1. L10 NiPt(110) surface, 3.8-Å-thick slab: PBE surface energy 2.03 J/m²
2. Na3OCl (Pm-3m), neutral Na vacancy, 35-atom cell, from the pure elements: MACE-MPA-0+D3(BJ) (machine-learned potential) formation energy 1.31 eV
3. GeO<sub>2</sub>, slab model of the (001) surface, ~11 Å thick: PBE+D3(BJ) ionization energy 8.12 eV
4. CaF<sub>2</sub> (#139), neutral calcium-site vacancy, in-plane strain: +1% biaxial, plane: (001), cell size: 24 atoms, μ_Ca at the Ca-rich limit: WC (remark: doubtful: it includes the strain energy of another functional's geometry) formation energy 13.69 eV
5. ordered In<sub>0.25</sub>Ga<sub>0.25</sub>Al<sub>0.5</sub>N (#6), tin-for-gallium substitution, site fraction 1/4: SCAN (remark: doubtful: it includes the strain energy of another functional's geometry) substitution energy 2.88 eV
6. Th2Ag (I4/mcm): r2SCAN+SOC density of states within about 0.2 eV of the Fermi level 1.173 states/eV per atom
7. Ag(001) surface, 6.2-Å-thick slab: PET-OMAD-S (machine-learned potential) surface energy 1.17 J/m²; vs observed: Ag (Fm-3m): mean surface energy 1.14 J/m² (crystal-vapour)
8. ordered SnS<sub>1.5</sub>Se<sub>0.5</sub> (#6): HSE03 computed band gap 1.24 eV
9. Ta<sub>5</sub>Si<sub>3</sub> (#69), neutral silicon-site vacancy (10-fold site), calculated in a cell of 32 atoms: PBEsol mean outward shift of the defect site's first shell of neighbours -0.017 Å, largest shift of a host atom 0.062 Å
10. SnGeF4 (P21): rVV10 lattice constant a 5.336 Å, lattice constant b 4.604 Å, lattice constant c 8.041 Å, density 4.494 g/cm³, mean distance to the nearest neighbour 2.031 Å, β of the conventional cell 90.22 °
11. wurtzite MgSe(10-10) surface (#186), 18.3-Å-thick slab: PBE+D3(BJ) computed band gap 2.62 eV; vs observed: bulk MgSe (zinc blende, F-43m): band gap 4.05 eV (300 K)
12. CdCuSe<sub>2</sub>(11-20) surface (#160), 8.0-Å-thick slab: PBEsol work function 5.47 eV
13. CaH<sub>2</sub>O<sub>2</sub>, fluorine-for-oxygen substitution in a sheet, doped with 12.5% fluorine: HSE06@PBE (remark: doubtful) ionization energy 7.01 eV
14. Mg2HgZnO4 (Amm2), neutral Zn vacancy, 32-atom cell: r²SCAN net spin moment of the cell 2 μB, largest spin moment on one atom 0.336 μB
15. CGeSi<sub>14</sub> (#111), arsenic-for-silicon substitution (site 4 of 5), site fraction 1/28: PBE (remark: doubtful) substitution energy 0.49 eV
16. In<sub>2</sub>Al<sub>3</sub>GaSb<sub>2</sub>As<sub>4</sub> (#5): r²SCAN electron effective mass 0.07 electron masses
17. NbW<sub>3</sub>Mo<sub>3</sub> (#160), neutral molybdenum-site vacancy (next to 3 Mo, 3 Nb and 2 W), 28-atom cell, μ<sub>i</sub> = μ<sub>i</sub>(pure element): PBE (remark: doubtful: it includes the strain energy of another functional's geometry) formation energy 3.25 eV
18. LiGaS2 (P-3m1), (10-10) surface, 15.3 Å film: PBEsol computed smallest direct gap 1.490 eV; vs observed: bulk LiGaS2 (Pna21): band gap 4.15 eV
19. Co<sub>2</sub>ZrSi<sub>2</sub> (#139), antimony-for-silicon substitution, site fraction 1/10: PBEsol lattice constant a 3.735 Å, lattice constant c 9.725 Å, mean distance from the doped site to its 5 nearest neighbours 2.420 Å, change in volume per atom 3.115 %
20. ordered In<sub>0.5</sub>Al<sub>0.5</sub>As<sub>0.5</sub>Sb<sub>0.5</sub>(11-20) surface (#160), 4.3-Å-thick slab: PET-OMat-S (machine-learned potential) surface energy 0.41 J/m²
21. A15 Mo3Ga (Pm-3n), Ge substituting for Ga, 1 in 8: PBEsol substitution energy -0.11 eV
22. ordered W<sub>0.5</sub>Mo<sub>0.5</sub>S<sub>2</sub> (#187), neutral tungsten-site vacancy, in-plane strain: +2% biaxial, plane: (0001), cell size: 24 atoms, μ<sub>i</sub> = μ<sub>i</sub>(pure element): r²SCAN (remark: doubtful: it includes the strain energy of another functional's geometry) formation energy 6.39 eV
23. SnSi3SSe7 (P1): r2SCAN+D3(BJ) electron effective mass 1.28 electron masses
24. TaMoS<sub>2</sub>Se<sub>2</sub> (#187), chlorine-for-sulfur substitution, site fraction 1/8: r2SCAN+D3(BJ) lattice constant a 3.306 Å, lattice constant c 12.67 Å, mean distance from the doped site to its 3 nearest neighbours 2.581 Å, change in volume per atom 0.292 %